DFT results

HSE06 on r2SCAN geometries gives an In atom (bonded to 4 O; to 5 O without the defect; 2.70 Å from the defect) at interstitial H (charge -1; as a hydroxyl; nearest metals Zn at 2.6 Å, Ga at 2.7 Å, In at 2.7 Å, Zn at 2.8 Å and Ga at 2.8 Å) in amorphous InGaZnO₄ (a-InGaZnO₄) (remark: such values missed their lab check, which had only other elements; a learned potential made the glass; metals trap two of the electrons, and in HSE06 such forms are almost never as stable as charge +1) a QCC C_Q for In-115 of -242 MHz.